Relaxed structures from a DFT study of Ga on As's site near the interface of Al2O3 on cation-terminated In0.5Ga0.5As(001)

They can include metastable forms and reference structures, such as a clean host or a free molecule. Learned potentials proposed many of the starting structures, and made any amorphous part.

A periodic cell (Al58As47Ga29H2In28O98, charge +2), relaxed in r2SCAN:
262
Lattice="11.849 0 0 0 11.7451 0 0.4268 0.5867 31.418" pbc="T T T"
In 6.631 5.983 0.031
In 0.502 0.176 0.123
O 8.352 10.977 0.115
H 5.578 2.402 0.167
Ga 8.752 3.345 0.158
In 11.444 6.784 0.299
Ga 9.001 0.922 0.796
Ga 2.688 3.552 0.807
Ga 9.191 9.434 0.934
Ga 3.092 9.358 1.017
As 10.276 4.81 1.617
As 4.607 4.863 1.594
As 4.698 10.962 1.725
As 1.719 7.503 1.79
As 7.616 7.7 1.804
As 1.706 1.683 1.939
As 10.869 10.676 2.107
Ga 9.196 0.369 3.234
In 11.89 3.318 3.193
Ga 8.997 6.206 3.232
In 5.952 9.251 3.22
Ga 3.2 0.246 3.341
Ga 3.153 6.165 3.29
In 5.796 3.437 3.43
In 0.33 8.953 3.485
As 7.753 10.586 4.615
As 1.76 4.67 4.679
As 7.692 4.675 4.688
As 4.476 7.683 4.716
As 4.47 1.737 4.824
As 10.409 1.847 4.761
As 10.381 7.576 4.764
As 1.838 10.569 4.84
In 6.178 0.248 6.185
In 0.159 0.314 6.193
Ga 3.082 3.237 6.24
Ga 9.034 3.23 6.242
In 0.175 6.13 6.214
In 6.071 6.181 6.174
Ga 9.031 9.125 6.161
Ga 3.152 9.101 6.281
As 4.469 4.715 7.642
As 7.675 7.649 7.632
As 10.391 10.577 7.629
As 1.743 1.761 7.687
As 7.676 1.765 7.687
As 10.406 4.684 7.677
As 1.744 7.633 7.675
As 4.538 10.575 7.679
Ga 3.131 0.286 9.124
Ga 9.044 0.277 9.131
In 6.053 3.239 9.133
Ga 3.103 6.159 9.122
Ga 9.036 6.175 9.105
In 11.962 9.1 9.121
In 0.13 3.204 9.171
In 6.074 9.074 9.161
As 10.39 1.722 10.62
As 4.466 1.762 10.59
As 1.724 4.721 10.581
As 7.67 4.72 10.57
As 4.471 7.582 10.599
As 10.393 7.606 10.593
As 1.719 10.573 10.558
As 7.681 10.551 10.59
In 6.102 0.31 12.041
Ga 3.078 3.244 12.015
Ga 9.025 3.244 12.03
Ga 3.046 9.052 11.982
Ga 9.01 9.051 12.049
In 11.988 0.253 12.102
In 6.09 6.15 12.104
In 11.985 6.153 12.103
As 4.439 10.515 13.356
As 1.697 1.835 13.492
As 7.666 1.825 13.504
As 4.454 4.663 13.506
As 10.355 10.489 13.514
As 10.396 4.653 13.554
As 7.693 7.602 13.591
As 1.705 7.659 13.56
Ga 3.112 0.278 14.736
Ga 9.021 0.296 14.889
Ga 3.085 6.13 14.936
In 6.01 9.139 14.902
In 5.998 3.193 15.024
In 11.955 3.218 15.109
Ga 9.051 6.073 15.068
In 11.831 8.985 15.077
As 1.645 10.7 16.181
As 4.511 1.477 16.336
As 7.483 10.773 16.3
As 4.519 7.566 16.388
As 10.387 1.585 16.496
As 7.682 4.541 16.528
As 1.791 4.718 16.482
As 10.397 7.439 16.69
Ga 2.916 9.058 17.403
Ga 8.762 9.108 17.486
Ga 3.072 2.916 17.616
In 6.439 6.431 17.779
In 0.456 0.475 17.973
Ga 8.9 2.825 18
O 1.536 8.01 18.138
In 6.096 0.397 18.259
In 0.511 6.187 18.287
O 7.386 8.156 18.382
O 1.621 2.123 18.576
O 7.855 1.509 18.922
O 4.343 3.341 18.936
H 9.669 3.681 19.042
O 2.804 10.047 19.077
O 8.74 10.165 19.116
O 3.348 6.019 19.501
O 4.354 0.712 19.604
Al 1.353 8.998 19.565
Al 7.213 9.297 19.737
O 5.723 10.249 19.663
O 0.705 4.613 19.759
Al 4.576 4.854 19.77
O 6.074 5.833 19.784
O 11.492 9.326 19.807
O 11.687 11.744 19.916
Al 1.15 2.952 20.057
Al 10.195 10.631 20.089
Al 4.044 10.798 20.125
Al 4.375 2.269 20.545
O 11.817 6.965 20.465
Al 8.046 1.49 20.728
O 6.292 2.229 20.904
O 11.495 2.485 20.88
O 2.287 8.342 20.927
Al 3.091 6.821 20.978
O 9.608 0.494 21.093
O 2.606 2.932 21.062
Al 0.463 5.512 21.235
O 7.2 8.222 21.191
Al 6.211 6.72 21.341
Al 11.017 8.339 21.313
O 4.753 4.048 21.37
O 9.614 9.566 21.417
O 8.589 3.104 21.512
Al 11.47 0.788 21.557
O 3.202 10.653 21.795
Al 6.743 3.721 21.89
O 7.377 11.967 21.922
Al 10.314 3.278 21.973
O 2.132 5.666 22
O 4.555 6.9 21.967
O 4.307 1.263 22.172
O 10.963 4.916 22.229
O 1.25 0.942 22.402
Al 3.093 4.068 22.404
O 6.939 5.459 22.368
O 9.895 7.394 22.447
Al 2.176 9.267 22.445
Al 6.001 1.153 22.546
Al 8.505 8.565 22.474
O 0.353 9.049 22.492
Al 9.017 11.495 22.779
Al 2.891 12.144 22.797
O 10.9 11.466 23.017
O 11 2.432 23.373
O 6.539 2.753 23.361
Al 10.24 6.021 23.463
O 1.626 3.736 23.568
O 2.925 8.112 23.594
O 4.155 4.704 23.733
Al 3.835 6.546 23.75
O 8.558 9.978 23.661
Al 0.992 2.085 23.779
O 7.65 7.681 23.832
Al 11.807 10.203 23.787
O 8.879 1.15 23.964
Al 7.21 6.004 24.071
O 1.774 10.304 24.072
O 6.158 0.525 24.324
O 8.936 5.172 24.285
O 2.821 1.238 24.385
O 11.704 6.36 24.434
Al 7.378 1.797 24.549
Al 1.154 5.118 24.619
O 5.336 6.819 24.649
Al 10.317 1.712 24.962
Al 2.381 8.934 25.058
Al 8.198 8.925 25.073
Al 5.048 4.508 25.238
O 2.569 6.018 25.15
O 10.973 9.514 25.183
O 12.116 1.524 25.286
O 6.783 4.767 25.294
O 6.358 9.537 25.319
O 9.449 7.553 25.615
Al 11.364 7.73 25.704
Al 6.125 11.22 25.703
Al 8.533 4.152 25.753
Al 5.401 8.157 25.799
Al 3.731 1.357 25.875
O 10.226 3.362 25.978
O 7.865 2.496 26.051
O 4.595 2.949 26.095
O 1.057 4.316 26.222
O 1.209 8.323 26.209
O 3.721 8.699 26.185
O 9.757 0.5 26.312
O 4.628 11.694 26.524
Al 10.267 10.487 26.615
O 8.563 9.703 26.678
Al 0.787 0.986 26.829
O 4.446 5.352 26.807
Al 2.555 5.241 26.852
O 12.141 11.1 26.926
Al 11.556 3.623 27.139
O 11.096 6.492 27.084
Al 9.34 6.652 27.113
O 6.516 7.504 27.066
O 6.985 11.93 27.122
O 2.469 1.36 27.178
O 8.613 5.056 27.33
Al 8.389 1.275 27.377
Al 2.6 8.085 27.558
Al 4.642 3.714 27.793
O 11.653 2.008 27.936
O 1.872 6.492 27.929
Al 7.615 8.878 28.036
Al 5.492 6.398 28.088
O 10.794 9.441 28.133
O 2.911 4.016 28.214
Al 5.545 11.482 28.256
O 4.118 7.546 28.432
O 5.953 9.71 28.399
Al 0.451 10.25 28.428
Al 12.089 6.208 28.48
O 8.825 7.529 28.5
O 5.996 4.714 28.572
O 4.778 2.206 28.737
O 7.851 2.663 28.688
Al 7.746 4.41 28.741
O 12.031 4.442 28.741
O 1.994 9.41 28.693
Al 3.175 1.435 28.816
O 9.299 12.279 28.85
O 3.859 11.572 29.085
Al 10.918 1.092 29.302
Al 1.717 3.808 29.532
Al 9.983 8.541 29.456
Al 5.127 8.557 29.462
O 8.417 9.635 29.516
O 12.109 11.55 29.589
O 6.219 7.217 29.697
O 11.4 7.207 29.692
O 6.578 11.92 29.717
O 2.003 2.092 29.929
Al 2.96 10.317 29.881
Al 8.221 11.306 29.89
In 6.368 2.149 30.16
O 8.178 5.019 30.383
O 4.154 9.283 30.672
O 10.901 1.781 30.935
O 2.087 4.786 30.918
O 10.503 8.952 31.134
O 2.236 10.854 31.357

A periodic cell (Al58As47Ga29H2In28O98, charge +2), relaxed in r2SCAN:
262
Lattice="11.849 0 0 0 11.7451 0 0.4268 0.5867 31.418" pbc="T T T"
In 0.479 0.243 0.1
H 4.958 2.4 0.122
In 6.742 5.926 0.091
O 8.201 10.967 0.137
In 11.331 6.682 0.365
Ga 2.724 3.579 0.794
Ga 9.121 9.434 0.928
Ga 3.052 9.4 1.041
Ga 8.11 0.829 1.211
As 10.12 4.71 1.597
As 4.58 4.95 1.617
As 1.639 7.566 1.79
As 4.689 10.985 1.767
As 1.663 1.746 1.933
As 7.606 7.702 1.861
As 10.728 10.831 2.034
In 11.804 3.399 3.15
Ga 9.048 6.19 3.237
Ga 3.163 0.304 3.34
Ga 3.073 6.223 3.3
In 5.916 9.233 3.253
Ga 9.038 0.29 3.422
In 5.776 3.51 3.44
In 0.233 9.086 3.423
As 10.353 1.871 4.746
As 1.719 4.671 4.674
As 7.677 4.715 4.714
As 4.423 7.694 4.745
As 4.456 1.78 4.816
As 10.37 7.636 4.761
As 7.674 10.497 4.762
As 1.796 10.613 4.823
In 0.11 0.346 6.183
In 6.116 0.278 6.226
Ga 3.053 3.26 6.238
In 0.156 6.164 6.19
In 6.04 6.196 6.188
Ga 9.017 9.079 6.249
Ga 8.998 3.248 6.251
Ga 3.097 9.127 6.278
As 10.376 10.592 7.65
As 1.71 1.777 7.682
As 7.651 1.78 7.704
As 4.442 4.725 7.654
As 10.386 4.712 7.667
As 1.716 7.647 7.684
As 7.64 7.627 7.687
As 4.482 10.587 7.695
Ga 3.088 0.302 9.133
Ga 9.023 0.288 9.141
In 6.028 3.253 9.143
Ga 3.081 6.173 9.126
Ga 9.018 6.162 9.132
In 11.943 9.111 9.134
In 11.955 3.23 9.16
In 6.041 9.095 9.17
As 10.378 1.737 10.619
As 4.442 1.769 10.595
As 1.706 4.731 10.586
As 7.653 4.713 10.593
As 4.452 7.59 10.607
As 10.375 7.611 10.604
As 1.698 10.579 10.576
As 7.661 10.559 10.599
In 6.084 0.321 12.044
Ga 9.016 3.242 12.04
Ga 3.061 3.252 12.017
Ga 3.033 9.058 11.99
In 11.968 0.266 12.105
In 6.078 6.161 12.107
In 11.972 6.162 12.108
Ga 8.993 9.057 12.053
As 4.431 10.517 13.363
As 1.688 1.837 13.496
As 7.659 1.823 13.511
As 4.443 4.669 13.506
As 10.342 10.495 13.518
As 10.39 4.654 13.56
As 7.685 7.604 13.599
As 1.697 7.662 13.567
Ga 3.103 0.279 14.738
Ga 9.018 0.301 14.898
Ga 3.082 6.135 14.938
In 6.004 9.143 14.906
In 5.993 3.2 15.016
In 11.955 3.222 15.11
Ga 9.045 6.071 15.068
In 11.826 8.993 15.074
As 1.642 10.699 16.19
As 4.521 1.472 16.325
As 7.492 10.762 16.309
As 4.52 7.567 16.392
As 10.394 1.587 16.5
As 7.678 4.538 16.527
As 1.797 4.715 16.482
As 10.4 7.437 16.688
Ga 2.915 9.055 17.405
Ga 8.775 9.103 17.497
Ga 3.089 2.912 17.601
In 6.445 6.434 17.776
In 0.457 0.472 17.983
Ga 8.908 2.83 17.995
In 6.113 0.39 18.244
O 1.547 7.997 18.152
In 0.505 6.184 18.273
O 7.399 8.149 18.391
O 1.644 2.115 18.566
O 7.881 1.496 18.917
O 4.365 3.333 18.926
H 9.668 3.697 19.036
O 2.811 10.038 19.085
O 8.756 10.152 19.137
O 3.394 6.018 19.498
O 4.375 0.697 19.59
Al 1.365 8.984 19.578
Al 7.226 9.287 19.746
O 5.734 10.227 19.673
O 0.746 4.618 19.755
Al 4.613 4.844 19.759
O 6.111 5.821 19.789
O 11.502 9.312 19.819
O 11.695 11.731 19.927
Al 1.18 2.952 20.039
Al 10.214 10.618 20.102
Al 4.063 10.783 20.119
Al 4.401 2.256 20.523
O 11.836 6.961 20.481
Al 8.07 1.473 20.719
O 11.516 2.478 20.832
O 6.319 2.21 20.893
O 2.31 8.333 20.939
Al 3.131 6.821 20.97
O 9.63 0.488 21.114
O 2.633 2.924 21.052
Al 0.501 5.509 21.232
O 7.228 8.21 21.2
Al 6.245 6.704 21.348
Al 11.036 8.331 21.327
O 4.789 4.035 21.357
O 9.637 9.565 21.447
O 8.609 3.095 21.492
Al 11.475 0.797 21.567
O 3.234 10.637 21.8
Al 10.338 3.273 21.922
Al 6.763 3.705 21.873
O 7.396 11.942 21.912
O 2.171 5.669 22
O 4.589 6.902 21.974
O 4.338 1.254 22.146
O 10.994 4.901 22.219
O 1.277 0.912 22.369
Al 3.129 4.059 22.389
O 6.977 5.436 22.366
Al 6.029 1.145 22.526
O 9.912 7.379 22.463
Al 8.52 8.548 22.485
O 0.378 9.05 22.494
Al 2.203 9.261 22.458
Al 9.019 11.477 22.789
Al 2.925 12.142 22.763
O 10.9 11.464 23.064
O 11.036 2.381 23.293
O 6.562 2.743 23.349
O 1.644 3.725 23.537
Al 10.272 5.993 23.459
O 2.959 8.111 23.61
Al 1.051 2.063 23.739
O 4.173 4.701 23.712
Al 3.841 6.533 23.727
O 8.553 9.956 23.68
O 7.652 7.641 23.838
Al 11.831 10.192 23.794
O 8.857 1.17 23.962
Al 7.302 5.94 24.064
O 1.793 10.287 24.095
O 6.157 0.515 24.303
O 2.848 1.263 24.339
O 8.982 5.128 24.296
O 11.733 6.338 24.427
Al 7.354 1.808 24.574
Al 1.189 5.1 24.595
O 5.318 6.728 24.706
Al 10.371 1.654 24.86
O 2.591 6.003 25.144
Al 2.397 8.913 25.082
Al 8.199 8.887 25.082
O 12.149 1.449 25.207
Al 5.059 4.639 25.245
O 11.02 9.455 25.183
O 6.828 4.724 25.302
O 6.341 9.477 25.309
O 9.456 7.514 25.621
Al 6.07 11.162 25.639
Al 11.395 7.679 25.706
Al 3.755 1.412 25.834
Al 8.561 4.099 25.794
Al 5.392 8.101 25.832
O 10.241 3.305 25.918
O 7.874 2.411 26.147
O 4.602 3.015 26.058
O 1.07 4.308 26.189
O 1.225 8.295 26.225
O 3.728 8.682 26.225
O 9.838 12.101 26.176
O 4.621 11.717 26.484
Al 10.345 10.383 26.613
O 8.595 9.661 26.678
Al 0.81 0.965 26.768
Al 2.547 5.251 26.861
O 4.439 5.399 26.853
O 12.172 11.09 27.005
O 6.988 11.805 27.043
Al 8.476 0.976 27.148
O 2.479 1.379 27.117
Al 11.562 3.635 27.096
O 11.104 6.47 27.093
Al 9.346 6.632 27.134
O 6.504 7.491 27.111
O 8.636 5.013 27.369
Al 2.583 8.11 27.616
O 11.659 2.002 27.814
Al 4.643 3.736 27.771
O 1.873 6.499 27.95
Al 7.617 8.881 28.047
O 2.906 4.002 28.196
Al 5.465 6.421 28.163
O 10.811 9.439 28.18
Al 5.533 11.478 28.22
O 5.955 9.708 28.43
Al 12.088 6.206 28.508
O 8.818 7.524 28.512
O 4.104 7.585 28.511
O 5.992 4.728 28.586
Al 0.404 10.332 28.566
O 9.237 0.565 28.738
O 4.786 2.197 28.654
O 12.046 4.438 28.693
Al 3.173 1.451 28.755
Al 7.733 4.524 28.843
O 1.954 9.457 28.754
O 3.852 11.585 29.044
Al 10.824 1.263 29.206
O 7.925 2.827 29.234
Al 1.7 3.796 29.515
Al 9.977 8.53 29.483
Al 5.156 8.565 29.538
O 8.427 9.677 29.496
O 11.38 7.197 29.714
O 11.907 11.672 29.688
O 6.552 11.985 29.653
O 6.226 7.2 29.766
O 1.982 2.068 29.875
Al 2.992 10.343 29.896
Al 8.182 11.353 29.864
In 6.178 2.152 30.277
O 10.659 2.397 30.506
O 8.29 5.033 30.46
O 4.178 9.337 30.716
Ga 9.028 3.212 30.927
O 2.117 4.768 30.885
O 10.466 8.942 31.161
O 2.226 10.924 31.334

A periodic cell (Al58As47Ga29H2In28O98, charge +1, net moment 1 μB), relaxed in r2SCAN:
262
Lattice="11.849 0 0 0 11.7451 0 0.4268 0.5867 31.418" pbc="T T T"
H 5.28 2.537 0.019
In 6.672 5.752 0.029
In 0.492 0.256 0.121
In 11.377 6.718 0.345
O 8.147 11.006 0.273
Ga 2.734 3.556 0.777
Ga 3.042 9.352 1.048
Ga 9.093 9.432 0.976
Ga 8.06 0.965 1.322
As 10.232 4.648 1.564
As 4.674 4.72 1.655
As 1.68 7.472 1.792
As 7.606 7.581 1.785
As 4.695 10.913 1.769
As 1.748 1.678 1.935
As 10.763 10.771 2.054
In 6.142 2.823 2.996
In 11.868 3.252 3.157
Ga 8.947 6.035 3.218
In 5.947 9.133 3.2
Ga 3.167 6.077 3.257
Ga 3.212 0.209 3.391
Ga 9.106 0.222 3.445
In 0.235 8.981 3.415
As 7.591 4.489 4.591
As 1.743 4.603 4.653
As 10.349 7.501 4.699
As 4.45 7.604 4.71
As 7.686 10.42 4.734
As 4.51 1.741 4.776
As 10.394 1.799 4.783
As 1.797 10.509 4.818
In 6.058 6.039 6.084
In 6.099 0.2 6.186
In 0.143 0.252 6.197
Ga 3.096 3.179 6.19
Ga 8.99 3.214 6.203
In 0.159 6.085 6.158
Ga 9.012 8.97 6.2
Ga 3.118 9.033 6.255
As 4.452 4.654 7.63
As 7.627 7.509 7.626
As 10.369 10.497 7.619
As 1.742 1.712 7.664
As 7.661 1.703 7.66
As 10.39 4.643 7.65
As 1.719 7.568 7.661
As 4.492 10.503 7.682
Ga 3.104 0.233 9.114
Ga 9.023 0.219 9.104
In 6.045 3.176 9.105
In 11.966 3.157 9.13
Ga 3.092 6.103 9.102
Ga 9.021 6.101 9.102
In 6.06 9 9.125
In 11.951 9.043 9.11
As 4.45 1.715 10.579
As 10.377 1.677 10.595
As 1.706 4.671 10.567
As 7.653 4.655 10.57
As 4.454 7.533 10.592
As 10.374 7.554 10.585
As 1.699 10.523 10.559
As 7.658 10.491 10.568
In 6.091 0.264 12.019
Ga 3.067 3.203 12
Ga 9.017 3.192 12.018
Ga 3.038 9.012 11.974
Ga 8.997 9.009 12.032
In 6.081 6.106 12.088
In 11.976 6.112 12.088
In 11.972 11.964 12.085
As 4.428 10.482 13.355
As 1.686 1.8 13.485
As 7.654 1.781 13.495
As 4.44 4.629 13.5
As 10.384 4.617 13.546
As 10.339 10.456 13.503
As 1.694 7.624 13.555
As 7.68 7.565 13.584
Ga 3.106 11.998 14.734
Ga 3.08 6.105 14.931
In 6.006 9.112 14.897
Ga 9.014 12.01 14.882
In 5.994 3.165 15.011
In 11.953 3.195 15.098
Ga 9.043 6.044 15.058
In 11.827 8.965 15.065
As 1.635 10.685 16.185
As 4.502 1.463 16.339
As 7.474 10.752 16.3
As 4.511 7.548 16.39
As 10.381 1.565 16.487
As 7.669 4.525 16.525
As 1.782 4.704 16.48
As 10.389 7.423 16.685
Ga 2.914 9.051 17.408
Ga 8.763 9.101 17.49
Ga 3.076 2.917 17.62
In 6.442 6.429 17.781
In 0.46 0.483 17.972
Ga 8.9 2.818 17.987
O 1.535 8.007 18.154
In 6.097 0.396 18.257
In 0.502 6.19 18.278
O 7.387 8.154 18.394
O 1.624 2.131 18.587
O 7.855 1.51 18.921
O 4.345 3.356 18.939
H 9.68 3.671 19.024
O 2.81 10.046 19.082
O 8.747 10.166 19.118
O 3.361 6.041 19.512
O 4.357 0.724 19.607
Al 1.355 9 19.578
Al 7.218 9.305 19.742
O 5.726 10.258 19.668
O 0.713 4.636 19.765
Al 4.582 4.869 19.776
O 6.083 5.844 19.792
O 11.499 9.349 19.827
O 11.686 11.766 19.913
Al 1.158 2.973 20.064
Al 10.197 10.65 20.095
Al 4.045 10.81 20.128
Al 4.384 2.283 20.549
O 11.823 6.993 20.48
Al 8.05 1.508 20.728
O 6.299 2.249 20.902
O 11.499 2.509 20.881
O 2.289 8.361 20.946
Al 3.102 6.844 20.989
O 9.612 0.515 21.089
O 2.615 2.959 21.067
Al 0.473 5.538 21.24
O 7.208 8.24 21.201
Al 6.219 6.737 21.348
Al 11.024 8.366 21.334
O 4.764 4.066 21.376
O 9.613 9.591 21.428
O 8.596 3.126 21.507
Al 11.473 0.81 21.555
O 3.203 10.676 21.797
Al 6.749 3.742 21.893
O 7.385 11.983 21.922
Al 10.319 3.304 21.976
O 2.14 5.692 22.006
O 4.566 6.931 21.977
O 4.318 1.278 22.171
O 10.972 4.943 22.234
O 1.258 0.969 22.393
Al 3.104 4.095 22.415
O 6.947 5.481 22.375
O 9.9 7.42 22.461
Al 8.508 8.589 22.492
O 0.357 9.071 22.521
Al 2.179 9.295 22.461
Al 6.011 1.171 22.551
Al 2.896 0.425 22.8
Al 9.028 11.51 22.781
O 10.91 11.481 23.003
O 11.002 2.459 23.373
O 6.557 2.767 23.358
Al 10.258 6.049 23.474
O 1.631 3.765 23.57
O 2.945 8.154 23.61
O 4.167 4.744 23.734
O 8.568 10 23.676
Al 0.993 2.112 23.771
Al 3.846 6.584 23.764
O 7.653 7.71 23.848
Al 11.816 10.241 23.81
O 8.893 1.159 23.969
Al 7.233 6.029 24.077
O 1.787 10.342 24.083
O 6.17 0.543 24.323
O 8.947 5.205 24.284
O 2.832 1.281 24.376
O 11.718 6.399 24.444
Al 7.393 1.814 24.55
Al 1.176 5.159 24.62
O 5.338 6.844 24.679
Al 10.318 1.74 24.977
Al 2.4 8.973 25.078
Al 8.207 8.958 25.099
O 12.116 1.485 25.25
O 2.588 6.059 25.156
O 10.992 9.575 25.225
Al 5.053 4.579 25.254
O 6.796 4.799 25.298
O 6.366 9.558 25.341
O 9.458 7.593 25.63
Al 11.378 7.776 25.722
Al 6.117 11.244 25.708
Al 8.547 4.184 25.756
Al 5.409 8.181 25.84
Al 3.743 1.406 25.869
O 7.89 2.522 26.039
O 10.25 3.411 25.951
O 4.596 3.006 26.082
O 1.078 4.362 26.214
O 1.222 8.366 26.217
O 3.731 8.744 26.215
O 9.756 0.539 26.345
O 4.623 11.729 26.515
O 8.58 9.739 26.706
Al 10.284 10.534 26.675
Al 0.795 1.032 26.816
O 4.454 5.402 26.834
Al 2.564 5.294 26.876
O 12.138 11.163 27.033
Al 11.564 3.704 27.128
O 11.105 6.552 27.101
Al 9.344 6.701 27.14
O 6.528 7.537 27.1
O 6.979 11.944 27.121
O 2.476 1.4 27.16
O 8.64 5.088 27.334
Al 8.371 1.294 27.4
Al 2.601 8.16 27.603
Al 4.648 3.75 27.796
O 11.667 2.081 27.871
O 1.881 6.557 27.943
Al 5.511 6.431 28.133
Al 7.633 8.942 28.077
O 2.914 4.058 28.225
O 10.793 9.512 28.213
Al 5.554 11.515 28.275
Al 12.098 6.271 28.501
O 4.132 7.602 28.468
O 8.828 7.581 28.529
O 5.968 9.736 28.451
O 7.824 2.657 28.638
O 6.027 4.734 28.57
Al 0.406 10.375 28.574
O 4.788 2.217 28.684
Al 7.784 4.398 28.74
O 12.049 4.51 28.713
O 1.958 9.491 28.744
Al 3.189 1.463 28.796
O 9.283 0.587 28.903
O 3.865 11.599 29.084
Al 10.857 1.315 29.281
Al 1.691 3.823 29.533
Al 5.165 8.563 29.529
Al 9.977 8.585 29.512
O 8.426 9.706 29.562
O 6.23 7.19 29.748
O 11.389 7.248 29.717
O 11.962 11.715 29.708
O 6.569 11.979 29.727
O 2.012 2.105 29.906
Al 2.994 10.349 29.912
Al 8.21 11.377 29.977
In 6.359 2.214 30.161
O 8.293 4.801 30.402
O 10.855 2.453 30.599
O 4.166 9.309 30.707
O 2.081 4.782 30.923
O 10.476 8.966 31.196
Ga 9.492 3.479 31.412
O 2.218 10.894 31.359
